Formula  Space group  Case  Functional  Remark  Result  experiment
NbTi3HfN5  R3m  -  LDA  -  density of states within about 0.2 eV of the Fermi level 0.407 states/eV per atom  -
TaTiRu3Co3  P4mm  -1% biaxial strain in the (001) plane  r²SCAN  -  density of states within about 0.2 eV of the Fermi level 1.081 states/eV per atom; energy relative to the unstrained cell 2.818 meV/atom; mean in-plane stress, positive in tension -3.299 GPa  -
ZnPdBe4  F-43m  on the lattice of Be4CuZn  PW91  -  density of states within about 0.2 eV of the Fermi level 0.166 states/eV per atom  -
Nb2TaCN2  C2  +2.4% biaxial strain in the (100) plane  LDA  doubtful: the k-mesh, or the interpolation on it, may be too coarse  density of states within about 0.2 eV of the Fermi level 0.438 states/eV per atom  -
W2Cu  Fm-3m  -  PBE  -  density of states within about 0.2 eV of the Fermi level 0.877 states/eV per atom; mean Fermi velocity 4.452 10⁵ m/s  -
body-centered cubic V  -  -  PBE  -  density of states within about 0.2 eV of the Fermi level 1.786 states/eV per atom; mean Fermi velocity 3.898 10⁵ m/s; shear modulus (Hill average) 44.12 GPa; Young's modulus (Hill average) 122.8 GPa; elastic constant C11 279.9 GPa; elastic constant C12 145.0 GPa  shear modulus 48.1 GPa (bcc, polycrystal), Young's modulus 128 GPa (bcc, 298 K), C11 231.32 GPa (cubic, single crystal, 100 K), C12 119 GPa (cubic, single crystal, 293 K)
NiCo3Ge4  R3  -  PBE  doubtful: the k-mesh, or the interpolation on it, may be too coarse  density of states within about 0.2 eV of the Fermi level 0.436 states/eV per atom  -
fluorite-type NiSi2  -  -  LDA  -  density of states within about 0.2 eV of the Fermi level 0.292 states/eV per atom; mean Fermi velocity 6.600 10⁵ m/s  -
CoFeB2  Pmn21  -  LDA  -  density of states within about 0.2 eV of the Fermi level 0.701 states/eV per atom; spin polarisation near the Fermi level -64.44 %; largest spin moment on one atom 0.966 μB  -
Mo3PbC2Ge2  Cmm2  -  PBE  -  density of states within about 0.2 eV of the Fermi level 0.683 states/eV per atom  -
Sn2Fe5MnGe2  Cm  +3% uniaxial strain along [100]  PBE  -  density of states within about 0.2 eV of the Fermi level 0.558 states/eV per atom; spin polarisation near the Fermi level -2.66 %; largest spin moment on one atom 2.143 μB; energy relative to the unstrained cell 8.080 meV/atom; uniaxial stress, positive in tension 5.479 GPa  -
FeScS3  Pm-3m  -  AM05  -  density of states within about 0.2 eV of the Fermi level 0.916 states/eV per atom; spin polarisation near the Fermi level -67.75 %; largest spin moment on one atom 2.057 μB  -
SnAuCe  P63mc  +2% uniaxial strain along [0001]  PBEsol  doubtful  density of states within about 0.2 eV of the Fermi level 2.118 states/eV per atom  -
NiCu5  C2/m  -  PBEsol  -  density of states within about 0.2 eV of the Fermi level 0.445 states/eV per atom  -
Al5WTi2  Pmm2  +1% biaxial strain in the (001) plane  PBEsol  -  density of states within about 0.2 eV of the Fermi level 0.571 states/eV per atom; energy relative to the unstrained cell 1.518 meV/atom; mean in-plane stress, positive in tension 1.667 GPa  -
HgAsSe2  R-3m  -  LDA (VWN)  -  density of states within about 0.2 eV of the Fermi level 0.489 states/eV per atom; mean Fermi velocity 6.979 10⁵ m/s  -